Calculated properties

Q: What does transition-state theory with Eckart tunneling on r2SCAN-D4//ωB97X-D3(BJ) give for the gas-phase addition Nb((CH₃)₃CN)(N(CH₃)₂)3 + BCl₃ -> Nb(BCl₂NC(CH₃)₃)(N(CH₃)₂)3Cl (remark: not checked against measurements; overstated, as the saddle lies below the reactants; may be far slower at low pressure)?
A: The log10 of the bimolecular rate constant in cm³/(molecule·s) at 100 °C (high-pressure limit) is -15.4, the log10 of the bimolecular rate constant in cm³/(molecule·s) at 200 °C (high-pressure limit) is -15.5, the log10 of the bimolecular rate constant in cm³/(molecule·s) at 300 °C (high-pressure limit) is -15.5 and the log10 of the bimolecular rate constant in cm³/(molecule·s) at 400 °C (high-pressure limit) is -15.4.

Q: What does harmonic transition-state theory on RPBE//rev-vdW-DF2 give for the bond-breaking step O₃* → O₂* + oxygen adatom on ruthenium (0001) with a preadsorbed CH₂CHCHCH₂ density of 2.0 nm⁻² (1.02 nm² cell) (remark: an adsorbed state may be short-lived; no saddle, as the path falls straight to the products; may be too fast, as any rise to the separated fragments isn't counted; a reactant or product has no intact minimum; further bonds break past the saddle)?
A: The 300 °C reverse rate constant per site at unit coverages, log10(k/s⁻¹) is -10.4.

Q: What does PBEsol on r2SCAN+rVV10 geometries give for a t-ZrO₂ (110) slab in vacuum (P42/nmc, 6 cation layers) (indexed on a 3.6 × 3.6 × 5.2 Å cell, with 1 × (3 O replaced by 2 N) on each face per 26 Å² cell) (remark: not checked against measurements; the bare film is only metastable; it may have no barrier to the lower form; only metastable)?
A: The oxygen-to-nitrogen exchange reaction energy of the bare film with NH₃, evolving H₂O, per 3 O replaced by 2 N (negative when favoured) is 4.344 eV.

Q: What does PBEsol + non-self-consistent spin-orbit coupling on rescaled r2SCAN geometries give for a freestanding NW (wire axis ∥ [110], D = 0.79 nm) of tetragonal Al₃Hf (space group I4/mmm) (D022 structure, 16 atoms per repeat, as Al12Hf4, 300 K, current along the wire) (remark: not checked against measurements; gapped, so only thermal carriers conduct and the value is very unsure; run without spin, though it may be magnetic)?
A: The Sharvin conductance is 1.22 G₀, the ballistic Landauer conductance per cross-sectional area G/A is 0.193 ×10¹⁵ S/m², the conductance per unit cross section relative to bulk in the ballistic limit is 0.423 and the electrical conductivity normalized to the bulk value for the same constant relaxation time is 0.134.

Task: estimate the ωB97X-D3(BJ) result for the gas-phase protolysis Cu(P(CH3)3)Cp + HCOOH → Cu(P(CH3)3)(HCOO) + CpH.
Answer: distance between the newly bonded H and C atoms in the second product 1.11 Å and Mayer bond order (MBO) of the newly formed H–C bond in the second product 0.92

Q: What does PBEsol ΔSCF on r2SCAN+rVV10 geometries give for a C atom (bonded to 3 C, and to W of the surface) of intact adsorbed Ru(EtCp)2 on W(110) (clean surface) (coverage 0.88 per nm²) (remark: not checked against measurements; partly dissociated, with a bond stretched by over 18%)?
A: The core-level C 1s binding-energy shift (relative to C bonded to 3 C and Ru in gaseous Ru(EtCp)2, after adding the adsorbate-free surface's work function) is -1.19 eV.

Task: estimate the r2SCAN ΔSCF on r2SCAN+rVV10 geometries result for an N atom (in H6NSi2; bonded to 2 Si, and to Hf of the surface) of reacted trisilylamine (split into H6NSi2 (on Hf) and SiH3 (on O)) on fluorinated monoclinic HfO2(001), with 7.6 bridging F per nm² (coverage 0.95 per nm²) (remark: its lab check passed, but had no case like this; one of several forms of this termination; the surface is metastable, as it has a lower form; other products may be lower).
Answer: binding energy Eb of the nitrogen 1s level with respect to the vacuum level of the surface without adsorbates (calibrated to one measured line) 402.30 eV

Q: What does r2SCAN+rVV10 give for an individual In atom on the (110) surface of Al (remark: this method missed its lab check on metal adatoms)?
A: The energy of adsorption from the free atom (negative for stable adsorption) is -3.079 eV.

Q: What does ωB97M-V/SMD//B3LYP-D4 give for the aqueous cleavage of the Si-N bond of SiF3-N(SiH3)2 (a cluster model of silicon nitride) by water (no further explicit waters, etchant at 1 mol/L, associative path) (remark: this method missed its lab check)?
A: The free energy of the pre-reaction complex with respect to the isolated reactants at 25 °C is 17.7 kJ mol⁻¹, the ΔG_TS1 relative to the sum of the isolated reactants (Si–O bond making, T = 25 °C) is 23.7 kJ mol⁻¹, the relative Gibbs energy of intermediate 1 (adduct, 25 °C, separated reactants = 0) is 22.9 kJ mol⁻¹, the ΔG of TS2 vs. separated reactants (H transfer, 25 °C) is 113.9 kJ mol⁻¹, the relative Gibbs energy of the adduct INT2 (25 °C, separated reactants as zero) is 1.5 kJ mol⁻¹ and the ΔG‡ for Si-N bond cleavage via TS3 measured from the separated reactants at 25 °C is 6.8 kJ mol⁻¹.

Q: What does rev-vdW-DF2 give for AlH(CH3)2 adsorbed on Al-terminated RuAl(100) precovered with 1.9 chd per nm² (1.61 nm² cell, chd: 1,3-cyclohexadiene) (remark: this method missed its lab check on clean surfaces; the clean surface's cell may differ in width)?
A: The adsorption energy penalty vs. the clean surface (positive = weaker binding) is -0.07 eV.

Q: What does LDA on r2SCAN+rVV10 geometries give for a shorted capacitor of tetragonal (P4mm) PbZr0.5Ti0.5O3 (001) between Ni-ended NiAl(001) electrodes (16 cation planes thick, ending in (Zr,Ti)O2 below and PbO above, ordered alloy, CsCl-type NiAl strained to fit the film, abrupt single-domain model, polarized away from the top interface) (remark: not checked against measurements; carriers spilled into the film in r2SCAN+rVV10, so barriers and fields reflect a pinned band edge, not the interface)?
A: The out-of-plane internal field E_int in the film (positive if parallel to the polarization) is -5.1 MV/cm.

Q: What does HSE06 on r2SCAN+rVV10 geometries give for a monolayer of NbOBr₂ isostructural with NbOI₂ (at +2% strain along the metal-oxygen chain axis with the other axis held, uniform polarization reversal at fixed lattice) (remark: not checked against measurements; not at this method's own saddle)?
A: The polarization switching barrier is 118.19 meV per 8-atom cell.

Task: estimate the binary-encounter-Bethe (BEB) theory on G0W0 levels//ωB97X-D3(BJ) result for gaseous ScCl3(NH3) (name: amminetrichloroscandium) (remark: not checked against measurements).
Answer: total electron-impact ionization cross section Q_ion(100 eV) 16.4 Å², total electron-impact ionization cross section Q_ion(200 eV) 12.8 Å², total electron-impact ionization cross section Q_ion(500 eV) 7.38 Å² and total electron-impact ionization cross section Q_ion(1000 eV) 4.44 Å²

Task: estimate the GGA-PBEsol result for wurtzite GaN with Sr on 12.5% of the cation sites and Sn on 12.5% of the cation sites (stress-free, one quasi-random Ga36Sr6Sn6N48 cell, uniform polarization reversal through the layered hexagonal structure) (remark: not checked against measurements).
Answer: ferroelectric switching barrier 357.9 meV per formula unit, energy of the switched state relative to the initial state, with the dopant sites unchanged -5.1 meV per formula unit and spontaneous polarization Ps (half the switched charge along c) 120.4 μC/cm²

Task: estimate the r2SCAN meta-GGA result for a Zn atom (bonded to 4 O; 3.44 Å from the defect) at an O vacancy with one H 2.4 Å away (charge -1; as H on metal; the missing O was bonded to 2 In and 2 Zn; the metals nearest to the vacant site are In at 1.8 Å, Zn at 2.2 Å, In at 2.4 Å, Zn at 2.4 Å and Zn at 3.5 Å) in amorphous indium zinc oxide with an atomic In:Zn ratio of 1:2 (remark: not checked against measurements; a learned potential made the glass; it may ionize in a larger cell; metals trap two of the electrons, and in HSE06 such forms are almost never as stable as charge +1; without the cell's charged background, about 0.2 eV higher per unit of positive charge; with the core hole its sign may differ).
Answer: ΔEB(Zn 1s, initial state) with respect to the pristine-film Zn average -0.08 eV and ΔEB(Zn 1s, initial state) with respect to the same site in the defect-free cell 0.00 eV

Q: What does r2SCAN+rVV10 give for the band of the N-H stretch of weakly hydrogen-bonded NH bonded to two Si (one mode per cell) at the reacting site after the step N-H* + MoCl5 → N-MoCl4* + HCl on (0001)-oriented β-Si₃N₄ with 6.0 NH₂ and 6.0 NH surface species per nm² (1.5 nm² cell) (remark: other bonds also changed, which the equation doesn't show; the product may have lower forms)?
A: The d_avg of the bonds involved in the stretching mode is 1.016 Å, the axial component of the bond's Cartesian interatomic force constant is 40.1 eV/Å² and the HB length (H...N) is 2.57 Å.